Computed values

Compound; Space group; System; Theory; Remark; Result
amorphous In-Ga oxide (In:Ga = 1:2); -; "O atom (neighbours Ga at 1.82 Å (which has 4 O), Ga at 1.88 Å (4 O), In at 2.15 Å (4 O); 2.83 Å from the defect) at an O vacancy (charge +1; the missing O was bonded to 1 In and 3 Ga; nearest metals Ga at 2.1 Å, In at 2.1 Å, Ga at 2.2 Å, Ga at 2.4 Å and Ga at 3.2 Å)"; LAK on r²SCAN geometries; "not checked against measurements; a learned potential made the glass; it may ionize in a larger cell; this form is never the stable one in HSE06"; "isotropic ¹⁷O hyperfine constant a_iso -102 MHz; principal ¹⁷O HFCC (smallest in magnitude) -92.0 MHz; ¹⁷O hyperfine tensor eigenvalue of second-largest magnitude -93.0 MHz; principal value of A(¹⁷O) with the largest magnitude -120 MHz"
fluorinated α-Al2O3(0001), with 10.2 F per nm²; -; reaction Al* + 3 F* + pyridine(g) → Al vacancy + AlF3(py)(g) (py = pyridine) at a top Al atom (originally bonded to 3 F and 3 O), in a rebuilt form of the surface, 1.37 nm² cell; HSE06-D3(BJ)//r²SCAN+rVV10; "not checked against measurements; the starting site has a lower form; the surface has many rebuilt forms, and lower ones may exist"; overall reaction energy per removed atom 2.60 eV
substrate-free ZrO2 film 2 cation layers thick, cut parallel to the (110) plane of the tetragonal P42/nmc crystal; -; indexed on a 3.6 × 3.6 × 5.2 Å cell, with 2 H2O taken up on each face per 26 Å² cell; HSE06 on r²SCAN+rVV10 geometries; "not checked against measurements; sensitive to the arrangement of H; the k-mesh can miss a band edge"; depth of the bulk conduction band minimum below the mean vacuum level of the two faces 1.04 eV
gaseous In(NMe2)3; -; -; PBE0-D3(BJ); -; "In-N bond distance, center to ligand 2.021 Å; intrinsic atomic orbital (IAO) charge of the central In atom 1.05 e; QTAIM atomic charge q(In) at the central atom 1.61 e"
Al3Sc; Pm-3m, no. 221; vacancy-assisted silicon migration, on Al's site, paired with a vacancy of Al; RPBE on r²SCAN geometries; "not checked against measurements; activation energies built on it missed their lab check"; "migration energy for three-dimensional diffusion 1.02 eV; highest saddle-point energy for solute jumps, relative to the most stable solute–vacancy pair 0.93 eV"
the gas-phase dissociative ionization e⁻ + Si(OtBu)3 → Si(OtBu)2 + OtBu⁺ (rearranged) + 2 e⁻; -; -; r²SCAN-D4//ωB97X-D3(BJ); not checked against measurements; thermodynamic threshold energy at 0 K 9.01 eV
a-In2O3; -; O atom (neighbours In at 2.02 Å (which has 5 O), In at 2.15 Å (6 O), In at 2.17 Å (5 O)), defect-free, quenched sample 2; r²SCAN; "not checked against measurements; a learned potential made the glass"; initial-state contribution to the O 1s binding energy shift from the average over O atoms in the defect-free film -0.09 eV
amorphous mixed oxide of indium, gallium and zinc in the atomic proportions 5:1:6; -; In atom (bonded to 6 O at 2.12 to 2.26 Å), defect-free, quenched sample 4; r²SCAN; "such values missed their lab check, which had only other elements; a learned potential made the glass"; "¹¹⁵In quadrupole coupling C_Q (eQV_zz/h) -167 MHz; EFG asymmetry parameter η 0.46"
4H-SiC:Te (P63mc, [Te] = 1.3×10²¹ cm⁻³, 2.78% of C sites); -; periodic array of neutral dopants, site beside 4 Si (hexagonal), at the undoped r2SCAN lattice, site symmetry m, no spin-orbit coupling; TASK on r²SCAN geometries; "not checked against measurements; another form is close in energy, and other methods may prefer it; the valence band edge is ill-defined"; "calculated mean energy of the second-lowest impurity band in the gap (above the valence band edge) 2.10 eV; calculated bottom of the second-lowest impurity band in the gap (above the valence band edge) 1.82 eV; calculated top of the second-lowest impurity band in the gap (above the valence band edge) 2.35 eV; filling of the second-lowest impurity band in the gap 100 %; share on Te of the second-lowest impurity band in the gap 6 %; share on Te's neighbors of the second-lowest impurity band in the gap 23 %"
two-atom system of uncharged N and La in free space; -; lowest electronic state found, relative to the separate atoms; scalar-relativistic ωB97M-V; not checked against measurements; "interatomic potential at 0.2 Å 7224.0 eV; interatomic potential at 0.25 Å 4441.6 eV; interatomic potential at 0.3 Å 2926.8 eV; interatomic potential at 0.35 Å 2035.9 eV; interatomic potential at 0.4 Å 1457.6 eV; interatomic potential at 0.45 Å 1056.8 eV"
bare amorphous HfO2; -; reaction Hf(hfac)2* + Hhfac(g) → Hf(hfac)3* + H* (on O) at a top Hf atom (originally bonded to 5 O), 1.19 nm² cell; HSE06-D3(BJ)//r²SCAN+rVV10; "not checked against measurements; a state may be metastable; crowded by its periodic images; one patch of a glass that a learned potential made"; ΔE_rxn for the ligand-uptake step -1.25 eV
a-SiO2 with a low mass density; -; one H2O molecule; transition-state theory on PBE0-D3(BJ) on r²SCAN+rVV10 geometries; "not checked against measurements; the glass is a bond-switching model; may hold only below about 10^5 Pa; uncertain by an order of magnitude or more; a real film may be far more permeable; in some cells what the saddle joins is unconfirmed, or a lower path may be missing, or the top is approximate, as no saddle converged, or one of the path's saddles is unconfirmed, so the barrier may be too low"; common logarithm of the infinite-dilution permeability in mol m⁻¹ s⁻¹ Pa⁻¹ at T = 25 °C (median of 5 supercells) -11.0
Cl/Si(100) at a coverage of 10.2 atoms/nm² (starting from the clean p(2×2) buckled-dimer surface); -; one impact of a neutral 25 eV Ar atom, incident along the normal, on a line that passes 1.55 Å from Cl 0.7 Å below the top and 1.81 Å from Cl 1.9 Å below the top, slab at 0 K, depths below the host's highest atom, negative above it; r²SCAN molecular dynamics; one trajectory, not a mean; "distance from the projectile to the nearest atom at 1.2 fs 3.66 Å; distance from the projectile to the nearest atom at 7.1 fs 3.09 Å; distance from the projectile to the nearest atom at 13 fs 2.55 Å; distance from the projectile to the nearest atom at 19.1 fs 2.12 Å; distance from the projectile to the nearest atom at 25.7 fs 1.97 Å; distance from the projectile to the nearest atom at 32.9 fs 2.17 Å"
wurtzite GaN; P63mc, no. 186; Mo_i center, net spin 2 μB at charge +4 and 3 μB at charge +3, in a metastable form at charge +4; HSE06 + one-dimensional multiphonon theory; "the repulsion is overstated; such values missed their lab check badly, and real capture can be far faster"; "hole-capture cross section of the +3 charge state at 300 K, direct multiphonon process 1.2e-22 cm²; hole-capture cross section of the +3 charge state at 150 K, direct multiphonon process 1.1e-24 cm²; hole-capture cross section of the +3 charge state at 450 K, direct multiphonon process 1.1e-21 cm²; hole capture coefficient Cp at 300 K by direct multiphonon capture, initial charge state +3 1.2e-15 cm³/s; activation energy of the hole capture cross section near 300 K for charge state +3 0.16 eV"
amorphous In-Zn oxide (In:Zn = 1:3); -; "Zn atom (bonded to 4 O; 3.56 Å from the defect) at an O vacancy holding two H (charge +2; as one H on metal and a hydroxyl; the missing O was bonded to 3 In and 1 Zn; nearest metals Zn at 2.1 Å, In at 2.1 Å, In at 2.2 Å, In at 2.7 Å and Zn at 2.8 Å)"; r²SCAN; "such values missed their lab check; a learned potential made the glass"; "electric quadrupole interaction constant C_Q(⁶⁷Zn) 20.3 MHz; EFG asymmetry parameter η 0.68"
P42/nmc tetragonal HfO2, Ba on 3.12% of cation sites, compensating O vacancies on 1.56% of O sites; -; clamped to the polar phase's (001) plane at +1% biaxial strain, in its own lowest orientation, one quasi-random Hf31BaO63 cell; r²SCAN+rVV10; "not checked against measurements; the tetragonal cell is distorted, and is tetragonal only on average"; "short lattice constant of the pseudocubic cell 5.069 Å; intermediate pseudo-cubic cell parameter 5.074 Å; longest pseudocubic lattice parameter 5.305 Å"
the gas-phase dissociation W(CO)2(PH3)⁻ → W(CO)2⁻ + PH3; -; -; ωB97M-V//ωB97X-D3(BJ); "not checked against measurements; spin-contaminated"; D(0 K) 1.65 eV
amorphous mixed oxide of indium, gallium and zinc in the atomic proportions 1:1:4; -; "O atom (bonded to 1 In, 1 Ga and 2 Zn; to 2 In, 1 Ga and 1 Zn without the defect; 2.93 Å from the defect) at an O vacancy holding one H (charge -1; as H on metal; the missing O was bonded to 1 Ga and 3 Zn; nearest metals Ga at 1.7 Å, Zn at 2.0 Å, Zn at 2.5 Å, Zn at 2.6 Å and Zn at 3.3 Å)"; HSE06 on r²SCAN geometries; "such values missed their lab check; a learned potential made the glass; it may ionize in a larger cell; metals trap two of the electrons, and in HSE06 such forms are almost never as stable as charge +1; includes a lasting rearrangement of the glass"; ¹⁷O quadrupole coupling constant (C_Q) -2.22 MHz
amorphous mixed oxide of indium, gallium and zinc in the atomic proportions 1:3:2; -; "O atom (bonded to 1 In, 1 Ga and 2 Zn; 2.60 Å from the defect) at an O vacancy holding two H (charge +2; as one H on metal and a hydroxyl; the missing O was bonded to 1 Ga and 3 Zn; nearest metals Ga at 1.7 Å, Zn at 2.1 Å, Zn at 2.2 Å, Zn at 2.7 Å and Ga at 3.0 Å)"; r²SCAN; "not checked against measurements; a learned potential made the glass; includes a lasting rearrangement of the glass; without the cell's charged background, about 0.2 eV higher per unit of positive charge; with the core hole its sign may differ"; "initial-state contribution to the O 1s binding energy shift from the average over O atoms in the defect-free film 0.24 eV; initial-state O 1s core-level shift (CLS) from the same atom's binding energy in the pristine structure 0.38 eV"
Cu(111) (clean surface); -; "reaction Zr(NMe2)4 → Zr(NMe2)3* + NMe2* (Zr(NMe2)4 = tetrakis(dimethylamido)zirconium) at a full inhibitor layer of butanethiol (bound by BuSH → C4H9S* + ½ H2; 6.1 per nm²), less one molecule per cell,, 1.48 nm² cell"; r²SCAN+rVV10; "a surface atom is drawn up, over an unknown barrier; an unconfirmed saddle"; "Zr–N distance between the reacting atoms in the transition state 3.54 Å; N–Cu distance between the reacting atoms in the transition state 2.01 Å"
CaPd5; P6/mmm; r2SCAN structure; r²SCAN + Boltzmann transport with a constant relaxation time; "this method missed its lab check on Hall coefficients for a constant mean free path; the mean Hall coefficient's sign depends on the scattering that is assumed"; "low-field Hall coefficient R0 for H ∥ a at T = 295 K -1.02 ×10⁻¹⁰ m³/C; low-field ordinary Hall coefficient RH at 295 K for B ∥ c 0.130 ×10⁻¹⁰ m³/C; directionally averaged low-field Hall coefficient R0 at T = 295 K -0.636 ×10⁻¹⁰ m³/C"
activated complex in the gas-phase reaction between CH3CH2OH and Si(OCH3)(OSiH3)3 yielding CH3OH and Si(OSiH3)3(OCH2CH3); -; "singlet path; second reactant: a molecular model of a methoxy group; surface modeled: silica"; ωB97X-D3(BJ); -; "bond-breaking H···O distance 1.12 Å; Mayer bond order for the H-O bond being cleaved 0.57; bond-breaking Si···O distance 1.88 Å; Mayer bond order for the Si-O bond being cleaved 0.75; forming H–O bond length 1.32 Å; MBO(H···O) for the bond being formed 0.33"
CHOH adsorbed on Si-terminated IrSi(011) (axes b < a < c); -; -; r²SCAN+rVV10//rev-vdW-DF2; the same calculation in rev-vdW-DF2 missed its lab check; formation energy E_f with respect to gaseous CH4, H2O and H2 1.42 eV
gas-phase ion-pair formation e⁻ + AlMe(NH3) → Al(NH3)⁺ + CH3⁻ + e⁻; -; -; ωB97M-V//ωB97X-D3(BJ); not checked against measurements; thermodynamic threshold energy at 0 K 7.71 eV